Computed values

| Crystal | Space group | Method | Result |
|---|---|---|---|
| V4GeC2 | R-3m | DFT (r2SCAN) | density of states at the Fermi level 0.63 per eV per atom |
| Sr2CaS3 | P-3m1 | r²SCAN+rVV10 shifted to the HSE06 gap | long-wavelength index of refraction 2.09; high-frequency dielectric constant ε∞ 4.38; 589 nm refractive index 2.17; optical anisotropy Δn in the long-wavelength limit 0.001; Δn(589 nm) 0.002; reciprocal dispersive power 19 |